Computed values

Calculations on a Ge_{Al} center (8-fold site) in MnIr₂Al₃ in P4/mmm, tetragonal (1 out of 12) with MS-B86bl yield a density of states within about 0.4 eV of the Fermi level of 0.282 states/eV per atom, a spin polarisation near the Fermi level of -14.77 %, a net spin moment of the cell of 10.41 μB and a largest spin moment on one atom of 2.708 μB.
With r2SCAN, we obtain for Ba4InGa3Bi4 in P3m1 a formation energy of -0.74 eV/atom.
With LAK, we obtain for a Ca_{Pt} (q = 0) center (next to 2 Ca and 5 La) in CaLa₃Pt₂ in Pmc2₁, orthorhombic (24-atom cell, chemical potentials of the pure elements) (remark: doubtful: it includes the strain energy of another functional's geometry) a formation energy of 5.08 eV.
Calculations on the (110) surface of V4Mo4Cr in I4/mmm (6.4 Å film) with PBEsol yield a density of states within about 0.2 eV of the Fermi level of 1.097 states/eV per atom.